DFT results

Task: estimate the r²SCAN result for a Zn atom (bonded to 6 O; 2.59 Å from the defect) at interstitial H (charge +1; as a hydroxyl; nearest metals Ga at 2.6 Å, In at 2.6 Å, Zn at 2.6 Å, Zn at 2.9 Å and Ga at 3.2 Å) in amorphous InGaZnO4 (remark: such values missed their lab check; a learned potential made the glass; includes a lasting rearrangement of the glass).
Answer: ⁶⁷Zn quadrupole coupling constant (C_Q) -14.3 MHz and electric-field-gradient (EFG) asymmetry η 0.40